First-principles data

Compound & Symmetry & Case & Method & Remark & Result \\
\hline
Cs$_{2}$Al$_{2}$SO$_{3}$ & R$\bar{3}$m, rhombohedral & +1.5% equibiaxial strain in (0001), other strain components zero & PBE & - & strain energy per atom 5.700 meV/atom; avg. in-plane stress (+ = tension) 2.970 GPa \\
4H-Ge & - & +3% equibiaxial strain in (10$\bar{1}$0), other strain components zero & Tersoff (force field) & - & strain energy per atom 22.66 meV/atom; avg. in-plane stress (+ = tension) 4.998 GPa \\
Bi3SbTe6 & R3m & +2% biaxial strain in the (0001) plane & PBE+D3(BJ) & - & strain energy per atom 5.085 meV/atom; avg. in-plane stress (+ = tension) 1.226 GPa \\
In2SbBi & P21/m & +1.6% biaxial strain in the (001) plane & PBE & doubtful & strain energy per atom 2.070 meV/atom \\
MoSSe & P$\bar{6}$m2, hexagonal & under biaxial strain of +1% in the (0001) plane & PET-OMAD-S+D3(BJ) (machine-learned potential) & - & strain energy per atom 2.820 meV/atom; avg. in-plane stress (+ = tension) 2.546 GPa \\
RuNiAl$_{2}$ & P4/mmm, tetragonal & under biaxial strain of -1% in the (110) plane & PET-MAD-S 1.6 (machine-learned potential) & - & strain energy per atom 3.173 meV/atom; avg. in-plane stress (+ = tension) -4.135 GPa \\
TaNbV$_{2}$N$_{4}$ & Pmm2, orthorhombic & +3% equibiaxial strain in (001), other strain components zero & PET-OMat-S (machine-learned potential) & - & strain energy per atom 44.25 meV/atom; avg. in-plane stress (+ = tension) 22.36 GPa \\
Mo4S4Se3Te & P3m1 & +1.5% biaxial strain in the (0001) plane & PBE+D3(BJ) & - & strain energy per atom 5.818 meV/atom; avg. in-plane stress (+ = tension) 3.352 GPa \\
MoSeTe & - & isolated sheet, biaxial strain ε$_{∥}$ = +0.75% & CHGNet 0.3.0 (machine-learned potential) & - & strain energy per atom 0.745 meV/atom; mean normal membrane stress (tension positive) 0.422 N/m \\
PbSeO3 & - & sheet, -0.75% biaxial strain in its plane & PET-MAD-S 1.6 (machine-learned potential) & - & strain energy per atom 0.360 meV/atom; mean normal membrane stress (tension positive) -0.196 N/m \\
BaAlSiH & P3m1, trigonal & under biaxial strain of -0.8% in the (0001) plane & HSE06 & doubtful: it includes the strain energy of another functional's geometry & strain energy per atom 2.863 meV/atom \\
LiAgTa$_{2}$O$_{6}$ & R3, rhombohedral & under biaxial strain of -3% in the (0001) plane & PBE & - & strain energy per atom 15.73 meV/atom; avg. in-plane stress (+ = tension) -7.031 GPa \\
Co$_{5}$Cu$_{3}$ & P$\bar{6}$m2, hexagonal & under biaxial strain of -2.4% in the (0001) plane & PBE & doubtful & strain energy per atom 18.28 meV/atom \\
InAl$_{3}$Sb$_{4}$ & Pmm2, orthorhombic & under biaxial strain of -1.5% in the (100) plane & MACE-MPA-0 (machine-learned potential) & - & strain energy per atom 4.104 meV/atom; avg. in-plane stress (+ = tension) -1.416 GPa \\
Mg$_{14}$SnSb & Amm2, orthorhombic & -2.4% equibiaxial strain in (001), other strain components zero & PBEsol & doubtful & strain energy per atom 9.037 meV/atom \\
LiIrGa$_{2}$ & Fm$\bar{3}$m, cubic & under biaxial strain of +1.5% in the (001) plane & SevenNet-0 (machine-learned potential) & - & strain energy per atom -0.316 meV/atom; avg. in-plane stress (+ = tension) -0.323 GPa \\
ZrMo$_{5}$N$_{6}$ & C2/m, monoclinic & under biaxial strain of -0.8% in the (001) plane & PET-OMAD-S (machine-learned potential) & - & strain energy per atom 2.222 meV/atom; avg. in-plane stress (+ = tension) -4.490 GPa \\
In$_{2}$GaP$_{2}$As & P3m1, trigonal & +3% equibiaxial strain in (10$\bar{1}$0), other strain components zero & GFN1-xTB (tight binding) & - & strain energy per atom 20.08 meV/atom; avg. in-plane stress (+ = tension) 3.992 GPa \\
vacancy-ordered double perovskite Rb$_{2}$TeCl$_{6}$ & Fm$\bar{3}$m, cubic & -3.6% equibiaxial strain in (001), other strain components zero & PET-MAD-S 1.6 (machine-learned potential) & - & strain energy per atom 9.176 meV/atom; avg. in-plane stress (+ = tension) -1.526 GPa \\
In$_{2}$NP & Pmc2$_{1}$, orthorhombic & uniaxial strain ε = +1% along [100] & PBEsol & - & strain energy per atom 0.690 meV/atom; uniaxial stress (tension positive) 1.104 GPa \\
Ba2MnFeO6 & P4/mmm & +1% biaxial strain in the (001) plane & PBEsol & doubtful & strain energy per atom 2.071 meV/atom \\
CdHgS2 & P-4m2 & -2% uniaxial strain along [110] & Stillinger-Weber (force field) & - & strain energy per atom 2.138 meV/atom; uniaxial stress (tension positive) -1.356 GPa \\
Pb$_{2}$HfTiO$_{6}$ & P4mm, tetragonal & under biaxial strain of +0.8% in the (110) plane & MACE-MPA-0 (machine-learned potential) & - & strain energy per atom 0.969 meV/atom; avg. in-plane stress (+ = tension) 1.355 GPa \\
rutile (TiO$_{2}$) & - & under biaxial strain of +1.2% in the (100) plane & PBEsol & - & strain energy per atom 2.917 meV/atom; avg. in-plane stress (+ = tension) 3.901 GPa \\
MnFeNi & Cm, monoclinic & uniaxial strain ε = +1.5% along [010] & MEAM (force field) & - & strain energy per atom 1.241 meV/atom; uniaxial stress (tension positive) 2.203 GPa \\
ZrSiO$_{4}$ & F$\bar{4}$3m, cubic & under biaxial strain of -1% in the (110) plane & rigid-ion Morse (force field) & - & strain energy per atom 1.638 meV/atom; avg. in-plane stress (+ = tension) -1.057 GPa \\
Al2NP & P-4m2 & +2.4% biaxial strain in the (110) plane, other dimensions held & PET-OMAD-S (machine-learned potential) & - & strain energy per atom 13.86 meV/atom; avg. in-plane stress (+ = tension) 5.926 GPa \\
GeSiO$_{4}$ & C2, monoclinic & under biaxial strain of +0.8% in the (001) plane & MACE-MPA-0 (machine-learned potential) & - & strain energy per atom 0.435 meV/atom; avg. in-plane stress (+ = tension) 0.523 GPa \\
TaNb3V2C3 & Cm & +2.25% shear strain between [001] and [010] & MACE-MPA-0 (machine-learned potential) & - & strain energy per atom 1.202 meV/atom; stress in shear 1.308 GPa \\
AuAg & Pm, monoclinic & [010]–[001] shear strain: +1.5% & EAM (force field) & - & strain energy per atom 0.328 meV/atom; stress in shear 0.415 GPa \\
Al$_{2}$TeSe & R3m, rhombohedral & [11$\bar{2}$0]–[0001] shear strain: +1.5% & PBE+D3(BJ) & - & strain energy per atom 0.179 meV/atom; stress in shear 0.142 GPa \\
WMoS4 & R3m & +2.4% biaxial strain in the (0001) plane, other dimensions held & MACE-MPA-0+D3(BJ) (machine-learned potential) & - & strain energy per atom 20.45 meV/atom; avg. in-plane stress (+ = tension) 7.282 GPa \\